crystal; symmetry; functional; mass density [g/cc]; ΔE vs. competing phases [meV atom⁻¹]
Fe2Rh3O8; #12; r2SCAN+U; 5.99; 25